Calculated properties

Ag2PdCl6 (P-31m) by HSE06 hybrid DFT => theoretical min. direct gap 1.30 eV
BaCoO2 (P3121) by HSE06 hybrid DFT => theoretical min. direct gap 2.62 eV
CsInSn2Te6 (P1) by HSE06 hybrid DFT => theoretical min. direct gap 1.52 eV
LiBeN (Pnma) by HSE06 hybrid DFT => theoretical min. direct gap 2.98 eV
Nb2SeI6 (P-1) by HSE06 hybrid DFT => theoretical min. direct gap 1.00 eV
Cs2CoSe2 (Ibam) by HSE06 hybrid DFT => theoretical min. direct gap 3.26 eV
PON (C2/m) by HSE06 hybrid DFT => theoretical min. direct gap 6.94 eV
sanguite (KCuCl3) by HSE06 hybrid DFT => theoretical min. direct gap 2.97 eV